DFT results

Formula	Space group	Case	Method	Remark	Result
amorphous Al2O3 with 7.2 OH per nm²	-	reaction Hf(NEtMe)4 → Hf(NEtMe)3* + NEtMe* (Hf(NEtMe)4 = tetrakis(ethylmethylamido)hafnium), 2.22 nm² cell, gas at 10 Pa	transition-state theory on optB88-vdW//r2SCAN+rVV10	r2SCAN+rVV10 missed its lab check on sticking probabilities; includes a surface proton's move; one patch of a glass that a learned potential made; the product can fall back, so it assumes a further step that takes 1 s; the slab has a lower form; with estimated vibrations	log10(r$_{net}$ / s⁻¹) per site at 150 °C, competing reactions neglected -0.4; log10(r$_{net}$ / s⁻¹) per site at 250 °C, competing reactions neglected -2.9; log10(r$_{net}$ / s⁻¹) per site at 350 °C, competing reactions neglected -5.3; log10(r$_{net}$ / s⁻¹) per site at 450 °C, competing reactions neglected -7.0
Zn and Si co-doped wurtzite GaN (8.33% and 8.33% of cation sites, respectively)	-	(0001) epitaxial film, -2% biaxial strain, alloy modeled by one Ga$_{40}$Zn$_{4}$Si$_{4}$N$_{48}$ SQS	r2SCAN+rVV10	-	density ρ 6.124 g cm⁻³; effective polar phonon frequency normal to the c axis 581 cm-1; effective polar optical phonon frequency parallel to the c axis 549 cm-1
amorphous oxide with a metal composition of In:Ga:Zn = 1:1:4	-	Zn atom (bonded to 4 O; 3.37 Å from the defect) at an O vacancy holding one H (charge +1; as H on metal; the missing O was bonded to 1 Ga and 3 Zn; nearest metals Ga at 1.7 Å, Zn at 1.9 Å, Zn at 2.5 Å, Zn at 2.6 Å and Zn at 3.2 Å)	HSE06 on r2SCAN geometries	such values missed their lab check; a learned potential made the glass; includes a lasting rearrangement of the glass; the sign means little, as η is near 1	⁶⁷Zn NQCC (C_Q) -16.1 MHz
porous organosilicate glass (SiCOH) with two methyl groups to three Si (modelled as Si27C18O45H54)	-	reaction Si-CH3 + HCl → Si-Cl + CH4 of one molecule with one Si-CH3 bond, at one 1.83 Å bond picked as typical, with the attacked Si bonded to 3 O and 1 C, and the leaving C to 3 H and 1 Si at angles of 110°, 110° and 112° to the bond	r2SCAN+rVV10	not checked against measurements; the glass is a bond-switching model	relative energy ΔE of the reactant complex (free gas + empty glass = 0) -0.37 eV
Ru–ligand bond scission in Ru(CH$_{3}$C(O)CHC(CH$_{2}$)O)(acac)* yielding Ru(acac)* + CH$_{3}$C(O)CHC(CH$_{2}$)O* on Ru(0001)	-	acac: acetylacetonate	RPBE//rev-vdW-DF2	the barrier may be too low, as DFT didn't follow the whole path; DFT didn't follow the whole path; an earlier saddle may be higher	activation barrier relative to the adsorbed reactant 1.04 eV
clean GaN(10-10)	-	N atom (in C4H12NSi; bonded to 2 C and Si, and to Ga of the surface) of reacted SiMe3(NMe2) (split into C4H12NSi (on Ga and N) and CH3 (on Ga)), adsorbate coverage of 1.01 per nm²	HSE06 ΔSCF on r2SCAN+rVV10 geometries	its lab check passed, but had no case like this; other products may be lower	binding energy E$_{b}$ of the nitrogen 1s level with respect to the vacuum level of the surface without adsorbates (calibrated to one measured line) 404.88 eV; N 1s core-level shift with respect to the substrate line 3.09 eV
SnO$_{2}$:Sb (P42/mnm, 3.12% of Sn sites, [Sb] = 8.6×10²⁰ cm⁻³)	-	periodically repeated neutral dopants, lattice constants fixed at the undoped r2SCAN values, no SOC	r2SCAN meta-GGA	the same calculation in HSE06 missed its lab check	rigid-band blue shift of the absorption edge of the undoped host at the same electron density 1.279 eV; rigid-band conductivity effective mass of the pure host at the same free-electron density 0.377 m0; bare plasma energy for the same number of electrons in the rigid bands of the undoped host 1.78 eV
the aqueous cleavage of the Al-O bond of Al(OH)2(H2O)-OAl(OH)2(H2O) (a cluster model of Al2O3) by HO2⁻ (keeping its O-O bond)	-	3 further explicit waters, etchant at 1 mol/L, a path on which the metal first binds the new group	LC-ωPBE-D3(BJ)/SMD//B3LYP-D4	this method missed its lab check; includes the metal's uptake of water; the metal may hold too few waters; forms with a further bridge, which can be much lower, were left out	reactant-complex free energy at 25 °C, referenced to the free reactants -55.2 kJ/mol; G(first intermediate) − G(separated reactants) at 25 °C (intermediate with the bond intact and a new non-water group on the metal) -17.8 kJ/mol; ΔG(IM2) relative to isolated reactants (bond unbroken, new metal-bound group other than H₂O, T = 25 °C) -37.7 kJ/mol; G$_{rel}$ of the 3rd TS (3 H transfers, T = 25 °C, separated reactants as reference) -16.5 kJ/mol; G$_{rel}$ of intermediate 3 (bond intact, new non-H2O ligand on metal, zero at separated reactants, 25 °C) -51.7 kJ/mol; Gibbs free energy change at 25 °C on going from the separated reactants to transition state 4 (breaking of the Al-O bond) -3.0 kJ/mol
anatase (titanium dioxide)	-	Cr substituting for Ti	r2SCAN meta-GGA	-	shortest Cr–O separation, defect charge +2 1.79 Å; off-centre displacement of the Cr atom at charge +2 0.01 Å; shortest Cr–O separation, defect charge -1 1.95 Å; off-centre displacement of the Cr atom at charge -1 0.00 Å
methylated amorphous SiO$_{2}$ with 2.8 Si-CH$_{3}$/nm² and 1.4 OH/nm² (model of SiOCH)	-	reaction O-[C5H15N2Si]* + Ru(EtCp)2 → O-Ru(EtCp)* + [C5H15N2Si]EtCp (Ru(EtCp)2 = bis(ethylcyclopentadienyl)ruthenium) at a full inhibitor layer of tris(dimethylamino)(methyl)silane (bound by SiMe(NMe2)3 + H* → SiC5H15N2* + C2H7N; 0.7 per nm²), in-plane cell area 1.45 nm², pressure of the gas 10 Pa	transition-state theory on rev-vdW-DF2//r2SCAN+rVV10	not checked against measurements; from a constrained structure, not a true saddle; one patch of a glass that a learned potential made; the slab may have a lower form; with estimated vibrations	log10 k$_{fwd}$ (k$_{fwd}$ in s⁻¹, adsorbed reactant) at 250 °C -26.3
Si$_{2}$Cl$_{6}$ bound to the silicon-terminated (10-11) face of hexagonal-phase MoSi$_{2}$	-	-	optB88-vdW//rev-vdW-DF2	the same calculation in rev-vdW-DF2 missed its lab check on binding energies	harmonic-oscillator adsorption free energy at 10 Pa, 200 °C 0.58 eV; harmonic-oscillator adsorption free energy at 10 Pa, 300 °C 0.84 eV; harmonic-oscillator adsorption free energy at 10 Pa, 400 °C 1.09 eV
interstitial H in amorphous InGaZnO4 (cooled at 3 K/ps)	-	168-atom sample no. 7	HISS	a learned potential made the glass; the activation energy is too high, to judge by measurements	effective long-range hopping barrier with the deepest site as energy zero, charge +1 1.17 eV
gaseous AlMe(iBu)	-	name: isobutyl(methyl)aluminium	r2SCAN-D4//ωB97X-D3(BJ)	-	adiabatic IE 5.86 eV
4H-SiC	P63mc	Mg on Si's site next to interstitial H, 4H polytype, charge +1, spin 1, on the quasi-cubic site of Si, about Cs symmetry	DD-PBE0 on HSE06 geometries	such values missed their lab check; not corrected for spin contamination; values under 150 MHz may be the supercell's	ZFS parameter D (spin-spin only) 1353 MHz; unsigned ZFS E value (electron spin dipolar term only) 125 MHz
rutile-structured TiO$_{2}$	-	(110) film strained 25% of the way to the lattice of SnO2, space group Ima2, the ideal rutile cell's axes a ≤ b	DFT-LDA	the same calculation in PBEsol on the r2SCAN+rVV10 structure missed its lab check; its symmetry isn't settled	a-axis high-frequency permittivity ε$_{∞}$ 7.36; bb component of the electronic dielectric tensor 7.36; ε$_{∞}$ along c 8.71
zinc blende AlN doped with 41.7% Sc on the cation sites	-	no applied stress, one SQS realization with cell contents Al$_{28}$Sc$_{20}$N$_{48}$	HSE06 on r2SCAN+rVV10 geometries	not checked against measurements	E − E$_{wz}$ 158.4 meV per formula unit
gas-phase reaction HfCl$_{4}$ + H$_{2}$O$_{2}$ → Hf(OOH)Cl$_{3}$ + HCl	-	-	transition-state theory with Eckart tunneling on ωB97M-V//ωB97X-D3(BJ)	this method missed its lab check on rates	log10 P$_{rxn}$ (per collision, T = 100 °C, high-pressure limit) -4.6; log10 P$_{rxn}$ (per collision, T = 200 °C, high-pressure limit) -4.6; log10 P$_{rxn}$ (per collision, T = 300 °C, high-pressure limit) -4.6; log10 P$_{rxn}$ (per collision, T = 400 °C, high-pressure limit) -4.6
gaseous tris(dimethylamido)bismuth (Bi(NMe2)3)	-	Bi atom (bonded to 3 N), free molecule	PBEsol ΔSCF on r2SCAN+rVV10 geometries	its lab check passed, but lacked some of these elements	core-level Bi 4f7/2 binding-energy shift (relative to Bi bonded to 3 C in gaseous BiMe3) 0.29 eV
CF$_{3}$C(O)CC(CF$_{3}$)O on Rh(111)	-	-	rev-vdW-DF2	this method missed its lab check	formation energy relative to H$_{2}$O(g), CH$_{4}$(g), HF(g) and H$_{2}$(g) 9.01 eV
amorphous oxide with a metal composition of In:Ga:Zn = 1:1:2	-	In atom (bonded to 5 O; 3.81 Å from the defect) at an O vacancy (charge 0; the missing O was bonded to 1 In, 1 Ga and 1 Zn; nearest metals Ga at 1.4 Å, In at 1.8 Å, Zn at 2.4 Å, Zn at 3.2 Å and Zn at 3.3 Å)	r2SCAN meta-GGA	not checked against measurements; a learned potential made the glass; with the core hole its sign may differ	initial-state contribution to the In 1s binding energy shift from the average over In atoms in the defect-free film 0.20 eV; initial-state ΔBE(In 1s) vs. the same atom without the defect 0.10 eV
gaseous Rh(OH)2⁺	-	singlet, cation of: dihydroxorhodium	ωB97X-D3(BJ)	a ground state's spin is unsure	Hirshfeld charge q(Rh) 0.95 e; sum of the O and H Hirshfeld charges in each hydroxo ligand 0.03 e
*CH$_{3}$NH → *CH$_{3}$N + *H over W(110)	-	-	rev-vdW-DF2	-	TS N···H distance (bond cleavage) 1.19 Å; ν‡ (magnitude of the imaginary frequency, fixed slab) 413 cm-1; transition-state net Bader charge of the adsorbate -0.72 e; ZPE difference between transition state and initial state -0.17 eV
rock salt-type AlN:Zn,Hf (25% Zn, 25% Hf, relative to all cations)	-	no applied stress, one SQS realization with cell contents Al$_{24}$Zn$_{12}$Hf$_{12}$N$_{48}$	r2SCAN meta-GGA	the same calculation in r2SCAN+rVV10 missed its lab check	E − E$_{wz}$ 233.8 meV per formula unit
an O vacancy in amorphous In-Ga-Zn oxide (In:Ga:Zn = 1:2:1)	-	mean over sites	HSE06 (relaxed in HSE06)	a learned potential made the glass; not checked against measurements; the RPA puts such levels lower in energy	trap depth E$_{c}$ − E$_{t}$ (2+/0) 0.22 eV; trap depth below E$_{C}$ of the (+2/0) level, after any downhill migration hop in each charge state -0.10 eV; ε(+2/0) below the CBM, with both charge states at the same site 0.31 eV